Computed values

crystal  space group  functional  result  experiment
trigonal Cu2CdO3  P3m1, #156  PET-OMat-S (machine-learned potential)  G_VRH 14.93 GPa; aggregate Young's modulus Y (VRH) 42.86 GPa; C11 142.9 GPa; C12 95.28 GPa; C13 85.17 GPa; C33 176.0 GPa  -
gamma-CuBr  F-43m  PBE+D3  G_VRH 11.03 GPa; aggregate Young's modulus Y (VRH) 30.93 GPa; C11 60.75 GPa; C12 48.91 GPa; C44 16.70 GPa  C11 = 43.5 GPa, C12 = 34.9 GPa, C44 = 14.7 GPa
CdGaS2Cl  P2/m  MACE-MPA-0 (machine-learned potential)  G_VRH 16.91 GPa; aggregate Young's modulus Y (VRH) 44.85 GPa  -
tetragonal LiKCs2Cl4  P4mm, #99  PET-OMat-S (machine-learned potential)  G_VRH 3.84 GPa; aggregate Young's modulus Y (VRH) 10.35 GPa; C11 18.15 GPa; C12 14.28 GPa; C13 8.08 GPa; C33 11.22 GPa  -